DFT results

r2SCAN+SOC run on YTi₂Rh₂ (I4/mmm), V_Y⁰, supercell size: 25 atoms finished: electronic density of states near the Fermi level (within about 0.4 eV) = 0.837 states/eV per atom